Calculated properties

ordered Ge₀.₇₅Si₀.₂₅O₂ [Immm], neutral Ge vacancy (site 2 of 2), periodic cell with 36 atoms
functional: DFT (PBE)
mean radial displacement of the defect's first coordination shell (positive outward): 0.076 Å
largest atomic shift in the host crystal: 0.114 Å

(110) rutile-type iridium dioxide surface, slab thickness = 12.8 Å
functional: SevenNet-0 (machine-learned potential)
specific surface energy: 0.93 J m-2

Li₂AuCd [Fm3̄m], substitutional Ga impurity at the Cd site, 1 of 8 replaced
functional: AM05
density of states within about 0.4 eV of the Fermi energy: 0.292 states/eV per atom

SnSi₅C₆ [Pm]
functional: PET-MAD-S 1.6 (machine-learned potential)
polycrystalline shear modulus in the Voigt-Reuss-Hill approximation: 157.1 GPa
Young's modulus E in the Hill approximation: 372.1 GPa
highest Γ-point phonon frequency of the simulation cell: 890.6 cm⁻¹
Poisson's ratio (Voigt–Reuss–Hill average): 0.184
empirical Vickers hardness estimate: 23.72 GPa
longitudinal acoustic velocity (polycrystalline average): 9.981 km/s

ordered Sn₀.₃₇₅Ge₀.₆₂₅ [P4̄3m]
functional: r2SCAN meta-GGA
density of states within about 0.4 eV of the Fermi energy: 0.044 states/eV per atom

(112̄0) Ni₃Ge₂ surface [P6̄m2], slab thickness = 7.7 Å
functional: DFT-LDA
workfunction: 5.12 eV

NbV, thin (100)-oriented layer, thickness: approx. 8 Å
functional: DFT-LDA
remark: doubtful
density of states within about 0.2 eV of the Fermi energy: 1.281 states/eV per atom

ordered In₀.₈Ga₀.₂P [R3m]
functional: SevenNet-0+D3(BJ) (machine-learned potential)
polycrystalline shear modulus in the Voigt-Reuss-Hill approximation: 26.12 GPa
Young's modulus E in the Hill approximation: 69.08 GPa
elastic constant C11: 101.0 GPa
elastic constant C12: 47.91 GPa
elastic constant C13: 44.41 GPa
elastic constant C33: 107.4 GPa